According to r2SCAN+rVV10, zirconium tin oxide (ZrSn2O6) (P21/c) has a density of 6.59 g/cm³ and an energy above competing phases of 24 meV/atom.
At the r²SCAN level, KFeO2 (potassium ferrite) (I-42d) shows a bulk modulus of 60 GPa.
According to r2SCAN+rVV10, BiCuO2F (Cc) has a net magnetic moment of 0.0 μB per atom.
At the r²SCAN level, magnesium iron phosphide (MgFe4P2) (Pnnm) shows a volume of 13 Å³ per atom.
According to r²SCAN, Mg3CoU2Ru3SbO20 (Cmm2) (remark: the magnetic order is undecided) has a largest atomic moment of 1.36 μB and a magnetisation of 0.07 T.
At the r²SCAN level, lanthanum molybdenum antimonide (LaMo4Sb12) (Im-3) shows a bulk modulus of 77 GPa.
At the r²SCAN level, zinc scandium nitride (Zn3ScN3) (P63/mmc) shows a density of 5.91 g/cm³ and an energy above competing phases of -6 meV/atom.
According to HSE06, Tl9InTe6 (I4/m) (remark: without spin-orbit coupling) has a theoretical band gap of 0.1 eV.
According to r²SCAN, Ti4VMoC3N3 (P63mc) has a shear modulus of 210 GPa and a Young's modulus of 512 GPa.
According to PBEsol+DMFT at 600 K with U = 6.3 eV and a fixed double counting, CoPdS2 (C2) (u: 6.3, double counting: fixed, bands: pbesol, kelvin: 600) has a magnetic ions' share of the states at the poorer edge of the gap by DMFT, taken as 0 if there is no gap or a wide band sets it of 0.00 %.
According to r²SCAN, the Mn-Pd compound MnPd2 (P4/mmm) has a largest atomic moment of 4.06 μB, a magnetisation of 0.00 T, a size of the spin polarisation at Fermi level of 0.00 % and a lead of parallel spins over the best other order of -192 meV per magnetic atom. Experiment gives MnPd2 (orthorhombic, Pnma) an ordered moment of 4 μB (powder, for Mn, sample with 32 at% Mn, neutron diffraction).
According to r²SCAN, rhenium iron boride (Re2FeB) (P63/mmc) has a gain of a spin spiral over the lowest collinear order of 0.0 meV per magnetic atom, a twist of the spin spiral of 0 ° per nm and an angle from collinear of the spiral's nearest spins that turn of 0.00 °.
According to r2SCAN+rVV10, MgSO3·5H2O (P1) has a bulk modulus of 37 GPa.
According to r2SCAN+rVV10, GaCrGeS5 (P3m1) (remark: the magnetic order is undecided) has a net magnetic moment of 0.3 μB per atom.
At the r²SCAN level, rubidium iron telluride (RbFeTe2) (I-4m2) shows a bulk modulus of 26 GPa.
According to r2SCANh, SrAg2O2 (I41/amd) has a formation energy of -1.3 eV per atom.
At the r²SCAN level, Zr6O2N (Pnnm) shows a formation energy of -1.8 eV per atom.
At the r2SCAN+U level, sodium strontium nickel oxide (NaSr6Ni3O12) (R32) shows a largest atomic moment of 1.52 μB, a magnetisation of 0.04 T, a size of the spin polarisation at Fermi level of 99 % and a lead of parallel spins over the best other order of 9 meV per magnetic atom.
According to r²SCAN, barium vanadium selenide (Ba2V2Se5) (P-1) (remark: the magnetic order is undecided) has a largest atomic moment of 2.02 μB, a magnetisation of 0.00 T, a size of the spin polarisation at Fermi level of 0.00 % and a lead of parallel spins over the best other order of -26 meV per magnetic atom.
At the r2SCAN+rVV10 level, Cu2MgSiTe4 (Pmn21) shows a density of 5.22 g/cm³, an energy above competing phases of 27 meV/atom and a cohesive energy of 3.43 eV/atom.
At the r²SCAN level, VIr (Pm-3m) shows a density of 14.34 g/cm³, an energy above competing phases of 241 meV/atom, a cohesive energy of 6.26 eV/atom and a states at Fermi level of 0.94 per eV per atom.
At the r2SCAN+U level, calcium ruthenium vanadium oxide (Ca4Ru3VO14) (C2) shows a formation energy of -2.2 eV per atom.
According to r²SCAN, Mn5Ge3C (P63/mcm) has a density of 7.49 g/cm³, an energy above competing phases of 91 meV/atom, a cohesive energy of 4.01 eV/atom and a states at Fermi level of 0.35 per eV per atom.
At the r²SCAN level, the Y-Cr-Sn compound Y2Cr3Sn5 (Pmma) shows a largest atomic moment of 3.02 μB, a magnetisation of 0.00 T and a size of the spin polarisation at Fermi level of 0.00 %.